Calculated properties

zinc at the coincidence-lattice interface of molybdenum (110) with the oxygen-terminated (0001) face of α-quartz SiO2, energetically preferred interstitial site, solute coverage of one atom per 1.19 nm², surface unit cells matched 17:6, relative rotation 4.7°, -0.9% and -4.3% strain on SiO2
functional: r2SCAN
remark: not checked against measurements; an idealized interface, with no sites tried inside the SiO2; the partner has distorted
segregation energy from a substitutional site in bulk Mo (negative if bound): -1.02 eV

(C_S)_2 complex on adjacent sites across the thickness of a free-standing 2H-MoS2 single layer
functional: r²SCAN+rVV10
remark: such values missed their lab check
transition level above valence band (-1/-2): 1.96 eV
transition level below conduction band (-1/-2): -0.20 eV
transition level relative to the vacuum level (-1/-2): -4.20 eV

rearranged form of bare monoclinic HfO2(001), then modified (added HCl: 5.7 per nm²), recoil ejection of HfCl2 from the surface, HfCl2 with its shared ligands kicked outward normal to the surface, its Hf bonded to 5 surface O atoms and its Cl atoms making 1 bonds to surface Hf, Hf 2.20 Å under the uppermost atom, 1.06 nm², 0 K
functional: r2SCAN
remark: on a coarse k-mesh that may miss the band edges
calculated band gap of the slab (before the kick): 4.10 eV

silicon (001) (clean, 2x1 reconstruction), band of the antisymmetric stretch of H bonded to Ge and Si (one mode per cell) at the reacting site after the step Ge2H6(g) → Ge2H5* + H* (at the two atoms of one dimer (bare Ge and bare Ge)), supercell cross-section 2.4 nm²
functional: rev-vdW-DF2
remark: not checked against measurements; the product may have lower forms
infrared intensity (per cell, field normal to the surface): 120 km/mol

one adsorbed magnesium atom on a dimerized Ge(100)-(2×1) surface whose dimer atoms each carry a single hydrogen atom
functional: transition-state theory on HSE06//r²SCAN+rVV10 with r²SCAN+rVV10's prefactor
remark: the same calculation in r2SCAN+rVV10 missed its lab check on barriers; the prefactor is assumed, and may be tenfold off; only a scale, as the barrier is under 3 kT
rate per path of hopping in the second easiest direction (250 °C): 3e+11 s⁻¹
rate per path of hopping in the second easiest direction (400 °C): 5.3e+11 s⁻¹

V_N defect in the interface region of Al2SiO5 on GaN(0001), 1.5 Å into the GaN from interface 1, the Ga face, (0001), of GaN against Al2SiO5, at a site bonded to 4 Ga, Fermi level at the VBM of GaN, against N2 molecules
functional: r2SCAN
remark: one site in one model; the defect moves or rebonds away from this site; includes a wider rearrangement of the stack; not converged with the cell's size; not checked against measurements
formation energy (charge +3): -2.30 eV
formation energy (charge +2): -0.25 eV

am-Ga2O3, Ga atom (bonded to 4 O; 2.53 Å from the defect) at interstitial H (charge -1; as a hydroxyl; nearest metals Ga at 2.5 Å, Ga at 2.5 Å, Ga at 2.7 Å, Ga at 3.2 Å and Ga at 3.2 Å)
functional: r2SCAN
remark: not checked against measurements; a learned potential made the glass; metals trap two of the electrons; without the cell's charged background, about 0.2 eV higher per unit of positive charge; with the core hole its sign may differ
initial-state Ga 1s binding-energy shift (relative to its element's mean in the defect-free film): -0.05 eV
initial-state Ga 1s binding-energy shift (relative to the same atom without the defect): 0.05 eV

MgO (space group Fm-3m, #225), substitutional platinum impurity at the magnesium site, charge +1, spin 1/2, about D4h symmetry, nucleus: Pt with 6 O at 2.06 to 2.26 Å, part of the defect and with the most spin
functional: HSE06
net spin on the atom (in its Voronoi cell): 0.612 electrons
net s spin on the atom (in its PAW sphere): 0.009 electrons
net d spin on the atom (in its PAW sphere): 0.606 electrons

gaseous GaMe(O2CH), name: (formato)(methyl)gallium
functional: G0W0@ωB97X-D3(BJ)//ωB97X-D3(BJ)
remark: not checked against measurements
binding energy of occupied level 1 (counted from the highest, with levels of like energy grouped): 8.0 eV
binding energy of occupied level 2 (counted from the highest, with levels of like energy grouped): 10.8 eV
binding energy of occupied level 3 (counted from the highest, with levels of like energy grouped): 11.4 eV
binding energy of occupied level 4 (counted from the highest, with levels of like energy grouped): 11.7 eV
binding energy of occupied level 5 (counted from the highest, with levels of like energy grouped): 13.9 eV
binding energy of occupied level 6 (counted from the highest, with levels of like energy grouped): 14.2 eV

ZrO2(001) (monoclinic, hydroxylated, bridging OH at 7.5 nm⁻²), C atom (in C5H7O2; bonded to 3 H and C; one of 2 alike) of reacted acetylacetone (enol) (split into C5H7O2 (on Zr) and H (on O)), areal coverage of 0.93 per square nanometer
functional: r²SCAN on r²SCAN+rVV10 geometries
remark: other products may be lower
Bader charge of C (ground state): -0.08 e
Bader charge of C (with the core hole, counting its charge): -1.14 e
adsorbate's gain of Bader electrons with the core hole (which overstates the charge transfer): 0.10
range of the initial-state C 1s shifts over the like atoms (highest less lowest): 0.11 eV

polar o-ZrO2 with 12.5% of the cations replaced by Ga and 3.12% of the O sites left vacant as compensation, in-plane lattice fixed to the polar phase's (111) plane at 0% biaxial strain, most stable orientation of this phase, one Zr28Ga4O62 special quasirandom structure
functional: r²SCAN+rVV10
remark: not checked against measurements; the polar phase is strongly distorted; the best-oriented polar phase is strongly distorted
energy relative to the polar Pca21 film: -1.8 meV per formula unit

NbAl3 (space group I4/mmm, #139), Cl trapped at a vacancy of Al, most favorable of the nonequivalent Al sites, Cl surrounded by 4 Nb and 8 Al atoms
functional: r2SCAN
remark: not checked against measurements
binding energy of interstitial Cl to the vacancy (positive if they attract, without zero-point energy): 4.57 eV
binding energy of interstitial Cl to the vacancy (positive if they attract, with zero-point energy): 4.59 eV

orthorhombic SrBi2Ta2O9 (space group Cmc21, #36), cobalt interstitial defect
functional: r2SCAN
Bader charge of the Co atom (defect charge +5): 1.68 e
Bader charge of the Co atom (defect charge +4): 1.60 e
Bader charge of the Co atom (defect charge +3): 1.43 e
Bader charge of the Co atom (defect charge +1): 0.97 e
Bader charge of the Co atom (defect charge -1): 0.23 e

Ru(0001) (clean), band of the antisymmetric C-H stretch of CH3 bonded to two Ru (one mode per cell) at the reacting site after the step AlMe3 → AlMe2* + Me*, supercell cross-section 1.0 nm²
functional: rev-vdW-DF2
remark: such values missed their lab check in r2SCAN+rVV10; the product may have lower forms
harmonic wavenumber: 2958 cm-1

single Mn adatom at a close-packed step on vicinal Ag(100)
functional: r²SCAN+rVV10
energy at the step's foot relative to the terrace: -0.395 eV

gas-phase reaction HfI4 + CH3CH2OH → Hf(CH3CH2O)I3 + HI
functional: r²SCAN-D4//ωB97X-D3(BJ)
remark: the same calculation in ωB97M-V missed its lab check on activation energies
activation enthalpy at 298 K (from separated reactants, singlet path): -8.9 kJ/mol